Computed values

- the reaction CH3CHCH* → CH3CCH* + H* on Ru(10-11): r²SCAN+rVV10//rev-vdW-DF2 (remark: the same calculation in rev-vdW-DF2 missed its lab check) activation energy from the adsorbed reactant 0.18 eV
- CHC(C)O(ads) → CC(C)O(ads) + H(ads) on the Mo(321) surface: r²SCAN+rVV10//rev-vdW-DF2 (remark: the same calculation in rev-vdW-DF2 missed its lab check) activation energy from the adsorbed reactant 0.97 eV
- rearrangement of adsorbed Ta(NH)Cl4 to adsorbed Ta(HCl)NCl3 on the N-terminated (10-11) surface of ε-TaN: r²SCAN+rVV10//rev-vdW-DF2 (remark: the same calculation in rev-vdW-DF2 missed its lab check; a bond is so stretched that an adsorbate may be little more than its pieces; the barrier may be too low, as DFT didn't follow the whole path; the barrier may be far too high, as the path may not begin at the reactant's lowest pose) activation energy from the adsorbed reactant 2.76 eV
- SiH3Cl* dissociation to SiH2Cl* and H* on the Ni/Si-terminated NiSi(111) surface with 2.6 preadsorbed Si atoms per nm², 1.16 nm² cell: optB88-vdW//rev-vdW-DF2 (remark: the same calculation in rev-vdW-DF2 missed its lab check on clean surfaces' barriers) activation energy from the adsorbed reactant 0.38 eV, reverse activation barrier from the separately adsorbed products 1.06 eV, ETS relative to the gas-phase reactant -0.03 eV
- dissociation of adsorbed MoOCl2 into adsorbed MoOCl and Cl on Mo/Si-terminated tetragonal MoSi2(110): optB88-vdW//rev-vdW-DF2 (remark: the same calculation in rev-vdW-DF2 missed its lab check; the saddle has no imaginary mode on a rigid slab) activation energy from the adsorbed reactant 0.19 eV
- Al(CH3)Br(ads) → Al(CH3)(ads) + Br(ads) on Al-terminated Al3Ta(110): RPBE//rev-vdW-DF2 (remark: the saddle has no imaginary mode on a rigid slab) activation energy from the adsorbed reactant 0.32 eV
- the reaction CH3CCH* → CH3CC* + H* on Rh(111): rev-vdW-DF2 (remark: this method missed its lab check) activation energy from the adsorbed reactant 0.98 eV, ETS relative to the gas-phase reactant -1.85 eV
- the reaction Ru(CH2C(CH)CH2)* → Ru* + CH2C(CH)CH2* on Al-terminated RuAl(100): optB88-vdW//rev-vdW-DF2 (remark: the same calculation in rev-vdW-DF2 missed its lab check) activation energy from the adsorbed reactant 0.74 eV
- the reaction WBr5* → WBr4* + Br* on W(110): r²SCAN+rVV10//rev-vdW-DF2 (remark: the same calculation in rev-vdW-DF2 missed its lab check; it probably has a faster way to split; further bonds break past the saddle) activation energy from the adsorbed reactant 0.02 eV, ETS relative to the gas-phase reactant -6.73 eV
- the reaction CH3NH2* → CH3* + NH2* on Al/Co-terminated CoAl(110): rev-vdW-DF2 (remark: this method missed its lab check) activation energy from the adsorbed reactant 2.01 eV, ETS relative to the gas-phase reactant 0.90 eV
- surface reaction CH3CH(CH2)NCHCNC(CH2)CH3(a) → CH3C(CH2)NCCHN(a) + CH3CHCH2(a) over Ni-terminated Ni2Si(100) (δ phase, axes b < a < c): optB88-vdW//rev-vdW-DF2 (remark: the same calculation in rev-vdW-DF2 missed its lab check) activation energy from the adsorbed reactant 1.10 eV
- reaction Mo(C6H6)2* → Mo(cyclo[CCHCHCHCHCH])(C6H6)* + H* on Mo/N-terminated β-Mo2N(001): RPBE//rev-vdW-DF2 (remark: the reactant is unbound in this method, so this means little) activation energy from the adsorbed reactant 0.35 eV
- the reaction Cu(P(CH3)3)(acac)* → Cu(acac)* + P(CH3)3* on Al-terminated θ-CuAl2(001), acac: acetylacetonate: rev-vdW-DF2 (remark: this method missed its lab check; a bond is so stretched that an adsorbate may be little more than its pieces; the barrier may be far too high, as the path may not begin at the reactant's lowest pose) activation energy from the adsorbed reactant 0.67 eV
- reaction Al(C2H5)(Cp)* → Al(C2H5)* + (Cp)* on Al/Ir-terminated IrAl(110): optB88-vdW//rev-vdW-DF2 (remark: the same calculation in rev-vdW-DF2 missed its lab check; the barrier may be too low, as DFT didn't follow the whole path) activation energy from the adsorbed reactant 1.19 eV
- reaction Si3H8* → SiH3SiH2SiH2* + H* on Si-terminated ZrSi2(021) (axes c < a < b): RPBE//rev-vdW-DF2 (remark: a pose with a barely broken bond is lower; the reactant is unbound in this method, so this means little) activation energy from the adsorbed reactant 0.24 eV
- the reaction SiHCl3* → SiHCl2* + Cl* on Si-terminated MnP-type RhSi(011) (axes b < a < c): r²SCAN+rVV10//rev-vdW-DF2 (remark: the same calculation in rev-vdW-DF2 missed its lab check; the path may rise further; only an estimate, as no saddle converged) activation energy from the adsorbed reactant 0.19 eV, ETS relative to the gas-phase reactant -0.36 eV
- the reaction cyclo[CH(SiCl2)CHCHCHCH]* → (Cp)* + SiCl2* on Si-terminated NiSi2(111): optB88-vdW//rev-vdW-DF2 (remark: the same calculation in rev-vdW-DF2 missed its lab check; a much lower path may exist) activation energy from the adsorbed reactant 1.52 eV
- reaction Si(CH3)3(N(C(CH3)(NCH3))(CH3))* → Me-amd* + Si(CH3)3* on Cu(111), Me-amd: N,N'-dimethylacetamidinate: rev-vdW-DF2 (remark: this method missed its lab check) activation energy from the adsorbed reactant 1.29 eV, ETS relative to the gas-phase reactant 0.32 eV
- reaction chain-C6* → CCCCC* + C* on Al/Ni-terminated NiAl(110), chain-C6: a chain of bare carbon atoms: r²SCAN+rVV10//rev-vdW-DF2 (remark: the same calculation in rev-vdW-DF2 missed its lab check) activation energy from the adsorbed reactant 1.45 eV
- bond scission of adsorbed SiI3CH2CHCH2 that gives CH2CHCH2* and SiI3* on the Si-terminated (111) surface of CoSi2: RPBE//rev-vdW-DF2 (remark: the reactant is unbound in this method, so this means little) activation energy from the adsorbed reactant 1.38 eV
- decomposition of chemisorbed or physisorbed SiF2I to surface-bound SiF2 and I on Co/Si-terminated CoSi(100): rev-vdW-DF2 (remark: this method missed its lab check) activation energy from the adsorbed reactant 0.19 eV
- surface decomposition of CH2CH* to C2H2* + H* on the Si termination of tetragonal-phase WSi2(112): r²SCAN+rVV10//rev-vdW-DF2 (remark: the same calculation in rev-vdW-DF2 missed its lab check) activation energy from the adsorbed reactant 1.49 eV
- reaction TaCp(CO)4* → Ta(cyclo[CCHCHCHCH])(CO)4* + H* on Si-terminated TaSi2(10-12): optB88-vdW//rev-vdW-DF2 (remark: the same calculation in rev-vdW-DF2 missed its lab check; the surface itself rearranges) activation energy from the adsorbed reactant 1.12 eV, ETS relative to the gas-phase reactant -0.08 eV
- NO* → N* + O* on the Si-terminated PtSi(011) surface (b < a < c setting): RPBE//rev-vdW-DF2 activation energy from the adsorbed reactant 0.47 eV